Sc$_{3}$InAl$_{2}$N$_{6}$ (space group C2), $\mathrm{Sc_{Al}}^{0}$ center (site 2 of 2), 36-atom cell, from the pure elements by DFT-LDA (remark: doubtful: it includes the strain energy of another functional's geometry) => formation energy -1.98 eV
InGa3S4 (space group P3m1), neutral Ga vacancy (site 1 of 3), 32-atom cell, from the pure elements by r²SCAN+D4 => formation energy 3.69 eV
Fe$_{2}$Se$_{3}$O$_{9}$ (space group P6$_{3}$/m), $\mathrm{H_{i}}^{0}$ center, 28-atom cell, from the pure elements by rSCAN (remark: not the ground state; doubtful: it includes the strain energy of another functional's geometry) => formation energy -0.37 eV
TaNbO$_{5}$ (space group Pm), $\mathrm{V_{Nb}}^{0}$ center, 28-atom cell, from the pure elements by MACE-MPA-0 (machine-learned potential) (remark: doubtful) => formation energy 14.51 eV
Ge$_{6}$Si (space group C2/m), $\mathrm{V_{Si}}^{0}$ center, 56-atom cell, Si-rich by GGA-PBE (remark: doubtful) => formation energy 1.79 eV
Ni$_{3}$Al$_{5}$ (space group C2/m), $\mathrm{V_{Al}}^{0}$ center (next to 7 Al and 5 Ni), 32-atom cell, Al-rich by PET-OMAD-S (machine-learned potential) => formation energy 1.44 eV
Sc5InN6 (space group C2/m), neutral N vacancy (next to 2 In and 4 Sc), 36-atom cell, from the pure elements by GGA-PBEsol => formation energy 2.26 eV
HfPdSi (space group Pnma), $\mathrm{V_{Pd}}^{0}$ center, 24-atom cell, from the pure elements by PET-OMat-S (machine-learned potential) => formation energy 2.64 eV
Sc$_{2}$InAlO$_{6}$ (space group R3), $\mathrm{V_{Sc}}^{0}$ center (site 1 of 2), 40-atom cell, from the pure elements by GGA-PBEsol => formation energy 13.26 eV
Co$_{3}$NiFe$_{4}$ (space group Im$\bar{3}$m), $\mathrm{V_{Ni}}^{0}$ center, 32-atom cell, from the pure elements by r²SCAN (remark: doubtful: it includes the strain energy of another functional's geometry) => formation energy 1.23 eV
Pt$_{2}$Si (space group Fmmm), $\mathrm{V_{Si}}^{0}$ center, under +1.2% of biaxial strain in the (110) plane, 24-atom cell, Pt-rich by GGA-PBEsol => formation energy 0.98 eV
TiHfCN (space group R3m), neutral H interstitial, 28-atom cell, from the pure elements by GGA-PBE => formation energy 1.24 eV